Computed values

At the r²SCAN level, the (1 1 0) surface of A15 Zr3Sn shows a specific surface energy of 1.7 J/m^2.
At the r²SCAN level, delta-TaN in Fm-3m shows a density ρ of 15.24 g/cm³, a ΔE vs. competing phases of 397 meV atom⁻¹, a cohesive energy Ec of 7.33 eV atom⁻¹ and a N(EF) of 0.37 per eV per atom. When it is measured, the density is 15.6 g/cm³ (δ, fcc). When TaN (hexagonal, P-62m) is measured, the cohesive energy is 7.8 eV per atom (atomization enthalpy at 298 K, thermochemical cycle).
According to HSE, the point defect Vac(O)⁰ in ScGaO3 (scandium gallium oxide) in P63cm (oxygen chemical potential at its upper limit) has a formation energy of 4.6 eV.
According to r2SCAN+rVV10, TlCdI3 (thallium cadmium iodide) in Pnma has a density ρ of 6.41 g/cm³, a ΔE vs. competing phases of 2 meV atom⁻¹ and a cohesive energy Ec of 2.30 eV atom⁻¹.
According to r2SCAN0, Y8Si6BPO28 in Cm (spin-restricted) has a theoretical band gap of 7.0 eV.
At the r2SCAN+rVV10 level, La6Sn3O2 in I4/mmm shows a density ρ of 6.39 g/cm³, a ΔE vs. competing phases of 34 meV atom⁻¹, a cohesive energy Ec of 5.50 eV atom⁻¹ and a N(EF) of 0.48 per eV per atom.
At the r²SCAN level, Sc2Hf3N4 (scandium hafnium nitride) in P-3m1 shows an E_surf for the lowest-energy termination of the most easily formed face of 1.59 J/m^2 and a work function of the most stable termination of the lowest-energy surface of 2.90 eV.
At the r2SCAN+rVV10 level, AgAlTeSe in Cc shows a formation energy per atom of -0.5 eV atom⁻¹.
According to HSE, Hf7SiO16 in Pc has a theoretical SOC-corrected band gap of 6.23 eV.
According to r²SCAN, La3HgN (lanthanum mercury nitride) in C2/m has a formation energy per atom of -0.9 eV atom⁻¹.
At the r²SCAN level, Hf15NbO32 (hafnium niobium oxide) in P1 shows a density ρ of 11.45 g/cm³, a ΔE vs. competing phases of 131 meV atom⁻¹ and a cohesive energy Ec of 7.62 eV atom⁻¹.
According to r²SCAN, Gd3ScO6 (gadolinium scandium oxide) in Ia-3 has a density ρ of 6.90 g/cm³, a ΔE vs. competing phases of 42 meV atom⁻¹ and a cohesive energy Ec of 7.03 eV atom⁻¹.
At the r²SCAN level, Nd2MnRhO6 in P21/c (remark: 4f moments left out) shows a maximum magnetic moment on an individual atom of 3.16 μ_B, a saturation magnetic polarisation Js of 0.00 T and an E(lowest non-FM order) − E(FM) of -11 meV per magnetic atom.
According to GGA-PBEsol, Zn3Mo2O9 in P21/m has a formation energy per atom of -1.8 eV atom⁻¹.
At the r²SCAN level, the (110) surface of KLiTiO3 in C2/c shows a specific surface energy of 0.5 J/m^2.
At the HSE level, AgZn2InTe4 (silver zinc indium telluride) in I-4 (carriers: holes) shows a hole mass mh along the lowest-mass direction with the HSE06 hybrid functional of 0.45 m₀, a HSE06 hole effective mass along the heaviest direction of 0.46 m₀, an assured DOS mass md* for holes from HSE06 of 0.65 m₀, a valence-band Nv*K* at the HSE06 level of 1.7, an assured p-type complexity factor at the HSE06 level of 1.7 and a smallest HSE06-calculated vertical energy distance from the hole band to the next band near the VB edge of 0.01 eV.